Calculated properties

YSc3Ga2 (space group Pmc21) was studied in DFT (r2SCAN), where its mean net atomic charge of Y from Bader analysis equals 1.45 e, its mean net atomic charge of Sc from Bader analysis equals 1.26 e and its mean net atomic charge of Ga from Bader analysis equals -2.61 e.
Within DFT (r2SCAN), tetragonal PuAg2LaO2Se2 (space group P4mm) is found to have a mean net atomic charge of Ag from Bader analysis of 0.25 e, a mean net atomic charge of La from Bader analysis of 2.05 e, a mean net atomic charge of Pu from Bader analysis of 2.03 e, a mean net atomic charge of O from Bader analysis of -1.33 e and a mean net atomic charge of Se from Bader analysis of -0.95 e.
Within DFT (r2SCAN), tetragonal La8Ge5Sb (space group I-4) is found to have a mean net atomic charge of La from Bader analysis of 1.39 e, a mean net atomic charge of Ge from Bader analysis of -1.88 e and a mean net atomic charge of Sb from Bader analysis of -1.69 e.
Within r²SCAN+rVV10, monoclinic Nb3Se5Cl7 (space group P2_1/m) is found to have a mean net atomic charge of Nb from Bader analysis of 1.85 e, a mean net atomic charge of Se from Bader analysis of -0.28 e and a mean net atomic charge of Cl from Bader analysis of -0.60 e.
Within r²SCAN+U, monoclinic Ni3CrP4O16 (space group Pm) is found to have a mean net atomic charge of Ni from Bader analysis of 1.51 e, a mean net atomic charge of Cr from Bader analysis of 2.12 e, a mean net atomic charge of P from Bader analysis of 3.86 e and a mean net atomic charge of O from Bader analysis of -1.38 e.
orthorhombic Al2Ag3Sr (space group Pnma) was studied in DFT (r2SCAN), where its mean net atomic charge of Sr from Bader analysis equals 1.42 e, its mean net atomic charge of Ag from Bader analysis equals -1.17 e and its mean net atomic charge of Al from Bader analysis equals 1.05 e.
C16H15BrN2O2 (space group Cc) was studied in r²SCAN+rVV10, where its mean net atomic charge of C from Bader analysis equals 0.23 e, its mean net atomic charge of H from Bader analysis equals 0.10 e, its mean net atomic charge of O from Bader analysis equals -1.23 e, its mean net atomic charge of N from Bader analysis equals -1.29 e and its mean net atomic charge of Br from Bader analysis equals -0.05 e.
tetragonal Rb4AsCl (space group I4_1/amd) was studied in r²SCAN+rVV10, where its mean net atomic charge of Rb from Bader analysis equals 0.72 e, its mean net atomic charge of As from Bader analysis equals -1.98 e and its mean net atomic charge of Cl from Bader analysis equals -0.90 e.
orthorhombic IrSr3Ba (space group Cmcm) was studied in r²SCAN+rVV10, where its mean net atomic charge of Ba from Bader analysis equals 0.74 e, its mean net atomic charge of Sr from Bader analysis equals 0.62 e and its mean net atomic charge of Ir from Bader analysis equals -2.61 e.
Within r²SCAN+rVV10, monoclinic NH4ReCl6 (space group C2/c) is found to have a mean net atomic charge of N from Bader analysis of -1.13 e, a mean net atomic charge of H from Bader analysis of 0.49 e, a mean net atomic charge of Re from Bader analysis of 1.98 e and a mean net atomic charge of Cl from Bader analysis of -0.47 e.
Within DFT (r2SCAN), orthorhombic CsSbTeO6 (space group Imma) is found to have a mean net atomic charge of Cs from Bader analysis of 0.91 e, a mean net atomic charge of Sb from Bader analysis of 3.16 e, a mean net atomic charge of Te from Bader analysis of 3.53 e and a mean net atomic charge of O from Bader analysis of -1.27 e.
orthorhombic Ga2MnSc8 (space group Immm) was studied in DFT (r2SCAN), where its mean net atomic charge of Sc from Bader analysis equals 1.03 e, its mean net atomic charge of Mn from Bader analysis equals -2.83 e and its mean net atomic charge of Ga from Bader analysis equals -2.69 e.
orthorhombic GaInZnSc (space group Pmmm) was studied in DFT (r2SCAN), where its mean net atomic charge of Sc from Bader analysis equals 1.41 e, its mean net atomic charge of Zn from Bader analysis equals -0.36 e, its mean net atomic charge of In from Bader analysis equals -0.38 e and its mean net atomic charge of Ga from Bader analysis equals -0.67 e.
Within DFT (r2SCAN), CuScSnSe3 (space group C2/m) is found to have a mean net atomic charge of Cu from Bader analysis of 0.39 e, a mean net atomic charge of Sc from Bader analysis of 1.77 e, a mean net atomic charge of Sn from Bader analysis of 1.03 e and a mean net atomic charge of Se from Bader analysis of -1.06 e.
Within DFT (r2SCAN), BiCuSnS4 (space group Imma) is found to have a mean net atomic charge of Bi from Bader analysis of 1.36 e, a mean net atomic charge of Cu from Bader analysis of 0.63 e, a mean net atomic charge of Sn from Bader analysis of 1.59 e and a mean net atomic charge of S from Bader analysis of -0.89 e.
orthorhombic TiCuY2S5 (space group Cmc2_1) was studied in DFT (r2SCAN), where its mean net atomic charge of Y from Bader analysis equals 2.02 e, its mean net atomic charge of Cu from Bader analysis equals 0.48 e, its mean net atomic charge of Ti from Bader analysis equals 1.66 e and its mean net atomic charge of S from Bader analysis equals -1.24 e.
Within DFT (r2SCAN), tetragonal AlGa5 (space group I4/mcm) is found to have a mean net atomic charge of Ga from Bader analysis of -0.16 e and a mean net atomic charge of Al from Bader analysis of 0.79 e.
Within r²SCAN+U, rhombohedral NpUO4 (space group R-3m) is found to have a mean net atomic charge of U from Bader analysis of 2.64 e, a mean net atomic charge of Np from Bader analysis of 2.56 e and a mean net atomic charge of O from Bader analysis of -1.30 e.
Within DFT (r2SCAN), monoclinic AmYbSr2O6 (space group P2_1/c) is found to have a mean net atomic charge of Sr from Bader analysis of 1.61 e, a mean net atomic charge of Yb from Bader analysis of 2.13 e, a mean net atomic charge of Am from Bader analysis of 2.40 e and a mean net atomic charge of O from Bader analysis of -1.29 e.
Zn7Sb2O12 (space group C2/c) was studied in DFT (r2SCAN), where its mean net atomic charge of Zn from Bader analysis equals 1.35 e, its mean net atomic charge of Sb from Bader analysis equals 3.01 e and its mean net atomic charge of O from Bader analysis equals -1.29 e.
monoclinic MgCuKSe2 (space group P2/c) was studied in r²SCAN+rVV10, where its mean net atomic charge of K from Bader analysis equals 0.83 e, its mean net atomic charge of Cu from Bader analysis equals 0.20 e, its mean net atomic charge of Mg from Bader analysis equals 1.64 e and its mean net atomic charge of Se from Bader analysis equals -1.34 e.
tetragonal AgCoSrP (space group P4/nmm) was studied in DFT (r2SCAN), where its mean net atomic charge of Sr from Bader analysis equals 1.36 e, its mean net atomic charge of Co from Bader analysis equals 0.10 e, its mean net atomic charge of Ag from Bader analysis equals -0.47 e and its mean net atomic charge of P from Bader analysis equals -0.99 e.
Within r²SCAN+rVV10, CsNaSn2I6 (space group R3) is found to have a mean net atomic charge of Cs from Bader analysis of 0.84 e, a mean net atomic charge of Na from Bader analysis of 0.88 e, a mean net atomic charge of Sn from Bader analysis of 0.98 e and a mean net atomic charge of I from Bader analysis of -0.61 e.
K8OI3Cl3 (space group R-3m) was studied in r²SCAN+rVV10, where its mean net atomic charge of K from Bader analysis equals 0.82 e, its mean net atomic charge of O from Bader analysis equals -1.52 e, its mean net atomic charge of I from Bader analysis equals -0.82 e and its mean net atomic charge of Cl from Bader analysis equals -0.86 e.